We ran HSE06 on P incorporated on the Se sublattice in Th3P4-type La₃Se₄ (P doping level: 12.5%) and found that its mean density of states in a window of roughly ±0.4 eV centred on EF is 0.410 states/eV per atom. We ran r2SCAN on C incorporated on the B sublattice in B2 Mn2 Y1 (I4/mmm) (site fraction 1/10) and found that its substitution energy is 0.2 eV. When Nb1 S8 Ta1 V1 W1 (Pmm2) is calculated with SOGGA, the mean density of states in a window of roughly ±0.4 eV centred on EF is 0.492 states/eV per atom and the largest local magnetic moment (spin contribution) is 0.930 μB. When O substituting for S in Ti2InS (R3m) (1 in 7) is calculated with HSE06, the mean density of states in a window of roughly ±0.4 eV centred on EF is 0.489 states/eV per atom. When a (110)-oriented Ba1 Sr2 Zn1 surface (P4/mmm) (5.6 Å thick film) is calculated with HSE06 (remark: doubtful: it includes the strain energy of another functional's geometry), the E_surf is 0.3 J m-2. When a (11-20)-oriented Bi1 K1 S1 Te1 surface (R3m) (4.3 Å thick film) is calculated with r2SCAN, the calculated energy band gap is 2.2 eV. When Al1 Cu1 Nb1 Ni1 (I-4m2) is calculated with r2SCAN+rVV10, the mean atomic volume is 13 A^3/atom. When a neutral Ta vacancy in Nb1 Ta1 Ti1 (P3m1) (27-site supercell, all Δμ = 0 relative to the elemental phases) is calculated with SevenNet-0 (machine-learned potential), the formation energy E_f is 2.3 eV. When Sb incorporated on the Si sublattice (next to 2 Ag and 1 Si) in Ag2 Si4 Y3 (C2/m) (site fraction 1/12) is calculated with optPBE-vdW, the mean density of states in a window of roughly ±0.4 eV centred on EF is 0.378 states/eV per atom. When Bi substituting for Pb in Mg2PbMnO6 (R3) (1 in 4) is calculated with HISS, the calculated width of the largest electronic gap close to EF is 1.119 eV, the calculated gap between the highest occupied and lowest unoccupied levels is 0.878 eV, the total magnetization of the cell is 11 μB and the largest local magnetic moment (spin contribution) is 2.838 μB. When CoPt2Cu4 (Immm) is calculated with r2SCAN, the magnetic moment per atom is 0.3 Bohr magnetons per atom. We ran r2SCAN on hydrophilite (CaCl₂) and found that its calculated width of the largest electronic gap close to EF is 5.985 eV and its calculated gap between the highest occupied and lowest unoccupied levels is 5.985 eV. When it is measured, the band gap is 10.5 eV (single crystal, XPS and quantum yield). When Ni incorporated on the Rh sublattice in Rh3 Se8 (R-3) (site fraction 1/9) is calculated with r2SCAN+rVV10, the mean density of states in a window of roughly ±0.4 eV centred on EF is 0.266 states/eV per atom, the spin polarization around the Fermi energy is -8.40 %, the total magnetization of the cell is 1.675 μB and the largest local magnetic moment (spin contribution) is 1.100 μB. When a (110)-oriented Mn2 Nb1 Zr1 surface (Fm-3m) (4.4 Å thick film) is calculated with HSE06, the mean density of states in a window of roughly ±0.2 eV centred on EF is 0.645 states/eV per atom, the spin polarization around the Fermi energy is -14.40 % and the largest local magnetic moment (spin contribution) is 3.716 μB. We ran HSE06 on a (101)-oriented Pt1 Ru4 Sc5 surface (P4/mmm) (12.5 Å thick film) and found that its vacuum work function is 3.4 eV. When a neutral Co vacancy (site 1 of 4) in Co8 Mo1 Nb2 Ta1 (Cm) (36-site supercell, all Δμ = 0 relative to the elemental phases) is calculated with HSE06 (remark: doubtful: it includes the strain energy of another functional's geometry), the formation energy E_f is 1.4 eV. We ran rVV10 on a neutral I vacancy in RuI3 (P-31m) (24-atom cell, I-rich) (remark: doubtful: the reference from which the result counts may be unsound) and found that its formation energy E_f is 2.4 eV. We ran PET-OMat-S (machine-learned potential) on a (010)-oriented C1 S2 Se3 Y6 surface (C2/m) (17.4 Å thick film) and found that its E_surf is 0.7 J m-2. We ran HSE06 on Ag incorporated on the Au sublattice in Au1 Zr1 (P4/mmm) (site fraction 1/16) and found that its substitution energy is 0.9 eV. When a neutral Al vacancy (site 1 of 3) in InAl3P2As2 (P1) (32-atom cell, from the pure elements) is calculated with SG4 (remark: doubtful), the formation energy E_f is 3.0 eV. When Ga substituting for Cu (site 2 of 2) in Cu3SbS4 (Pmn21) (1 in 12) is calculated with r2SCAN, the substitution energy is -0.6 eV. We ran MACE-MPA-0 (machine-learned potential) on Au3 Y4 Zn1 (P4/mmm) and found that its mean atomic volume is 23 A^3/atom. When Cl incorporated on the S sublattice (site 1 of 3) in ordered GeS₀.₅Se₀.₅ (P3m1) (site fraction 1/12) is calculated with PBEsol, the lattice parameter along the a axis is 3.853 Å, the cell parameter along the c axis is 19.48 Å, the mean dopant–neighbour distance over the 6 closest atoms is 2.852 Å and the change in average atomic volume is 1.254 %. When Ge incorporated on the In sublattice (site 1 of 4) in Al1 As3 In2 (P1) (site fraction 1/12) is calculated with PBEsol, the substitution energy is 1.0 eV. When B2 RuAl (Pm-3m) is calculated with HSEsol, the mean density of states in a window of roughly ±0.4 eV centred on EF is 0.576 states/eV per atom. When a neutral Sn vacancy (6-fold site) in Au1 Pd2 Sn4 (R-3m) (28-atom simulation cell) is calculated with r2SCAN, the mean density of states in a window of roughly ±0.4 eV centred on EF is 0.360 states/eV per atom. We ran HISS on Pt incorporated on the Cu sublattice (site 2 of 6) in Cu15 In4 (P4/mmm) (Pt doping level: 6.67%) and found that its mean density of states in a window of roughly ±0.4 eV centred on EF is 0.231 states/eV per atom. We ran r2SCAN on neutral interstitial Pb in Pb2 Se5 Sn4 Te1 (P3m1) (36-site supercell, all Δμ = 0 relative to the elemental phases) (remark: doubtful: a label or description may not fit the structure that was computed) and found that its formation energy E_f is 1.8 eV. When GdVO3 (Pnma) is calculated with r2SCAN (remark: not the ground state; doubtful: it includes the strain energy of another functional's geometry), the formation energy per atom is -3.3 eV atom⁻¹. When Cd1 Mg1 O4 Zn2 (Pmmm) is calculated with SevenNet-0 (machine-learned potential), the elastic Debye temperature θD is 454.4 K. When Cd incorporated on the Sb sublattice (5-fold site) in Ir4 Sb3 Sn1 Sr2 (C222) (site fraction 1/9) is calculated with SevenNet-l3i5 (machine-learned potential), the substitution energy is 1.4 eV. When C2 Hf2 N3 Zr3 (I4/mmm) is calculated with N12, the mean density of states in a window of roughly ±0.2 eV centred on EF is 0.256 states/eV per atom.